Simulation summary

[r²SCAN with spin–orbit coupling] monoclinic aluminum titanium chloride Al2TiCl8 [C2/c]: magnetic anisotropy constant = 0.0009 MJ/m³, magnetic anisotropy energy = 0.0016 meV per magnetic atom
[r²SCAN with spin–orbit coupling] V4Fe3Ru2 [P-3m1]: orbital moments (spins along c, Ru) = 0.017 μB, orbital moments (spins along a, Ru) = 0.019 μB
[r2SCAN meta-GGA] orthorhombic BaMg6 intermetallic [Pnma]: electrons outside the atoms per formula unit = 0.30
[r2SCAN meta-GGA] CaYB [Cmcm]: volume = 25.1 Å³/atom